First-principles data

compound  case  method  remark  result
amorphous Ga-Zn oxide (Ga:Zn = 5:1)  O atom (bonded to 3 Ga; 3.02 Å from the defect) at an O vacancy with two H 2.7 and 4.2 Å away (charge +2; as one H on metal and a hydroxyl; the missing O was bonded to 3 Ga; the metals nearest to the vacant site are Ga at 2.0 Å, Ga at 2.1 Å, Ga at 2.4 Å, Ga at 2.8 Å and Ga at 3.4 Å)  HSE06 on r²SCAN geometries  such values missed their lab check; a learned potential made the glass  NQCC C_Q for ¹⁷O 4.60 MHz
amorphous InGaO_x (In/Ga = 1/5)  O atom (bonded to 3 Ga at 1.81 to 1.93 Å), quenched sample no. 8, free of defects  r²SCAN with semicore states  such values missed their lab check; a learned potential made the glass  NQCC C_Q for ¹⁷O 5.64 MHz
non-crystalline In–Ga–Zn oxide with [In]:[Ga]:[Zn] = 3:1:1  O atom (bonded to 2 In, 1 Ga and 1 Zn at 1.85 to 2.21 Å), quenched sample no. 7, free of defects  r²SCAN with semicore states  such values missed their lab check; a learned potential made the glass; the sign means little, as η is near 1  NQCC C_Q for ¹⁷O 1.97 MHz
non-crystalline In–Ga–Zn oxide with [In]:[Ga]:[Zn] = 2:3:1  O atom (bonded to 3 In and 1 Ga; 3.38 Å from the defect) at an O vacancy (charge +2; the missing O was bonded to 1 In and 2 Ga; nearest metals Ga at 2.3 Å, Ga at 2.4 Å, In at 2.6 Å, Zn at 2.8 Å and Ga at 3.1 Å)  HSE06 on r²SCAN geometries  such values missed their lab check; a learned potential made the glass; includes a lasting rearrangement of the glass  NQCC C_Q for ¹⁷O 2.73 MHz
amorphous InZnO_x (In/Zn = 2/1)  O atom (bonded to 4 In; 3.21 Å from the defect) at two interstitial H from a split H2 (charge 0; as one H on metal and a hydroxyl; the metals nearest to either H are Zn at 1.7 Å, In at 2.1 Å, In at 2.6 Å, In at 2.8 Å and In at 2.9 Å)  r²SCAN  such values missed their lab check; a learned potential made the glass; the sign means little, as η is near 1  NQCC C_Q for ¹⁷O -1.80 MHz; asymmetry parameter of the nuclear quadrupole interaction 0.93
amorphous Ga-Zn oxide (Ga:Zn = 1:1)  O atom (bonded to 1 Ga and 2 Zn; 1.69 Å from the defect) at interstitial H (charge -1; as a hydroxyl; nearest metals Zn at 2.6 Å, Ga at 2.6 Å, Zn at 2.7 Å, Zn at 2.8 Å and Ga at 2.9 Å)  r²SCAN  such values missed their lab check; a learned potential made the glass; metals trap two of the electrons; the sign means little, as η is near 1  NQCC C_Q for ¹⁷O -3.17 MHz; asymmetry parameter of the nuclear quadrupole interaction 0.92
non-crystalline In–Ga–Zn oxide with [In]:[Ga]:[Zn] = 1:3:2  O atom (bonded to 2 Ga and 2 Zn; to 1 In, 2 Ga and 1 Zn without the defect; 2.90 Å from the defect) at interstitial H (charge -1; as a hydroxyl; nearest metals Ga at 2.3 Å, Zn at 2.5 Å, Zn at 3.0 Å, In at 3.2 Å and Zn at 3.4 Å)  r²SCAN  such values missed their lab check; a learned potential made the glass; metals trap two of the electrons, and in HSE06 such forms are almost never as stable as charge +1  NQCC C_Q for ¹⁷O -3.30 MHz; asymmetry parameter of the nuclear quadrupole interaction 0.88
amorphous InZnO_x (In/Zn = 1/2)  O atom (bonded to 2 In and 2 Zn at 1.96 to 2.21 Å), quenched sample no. 3, free of defects  LAK on r²SCAN geometries  such values missed their lab check; a learned potential made the glass  NQCC C_Q for ¹⁷O 2.04 MHz